Computed values

* trigonal RuTiBaO6 (space group P-31c, trigonal): hybrid DFT (HSE06) theoretical band gap 0.00 eV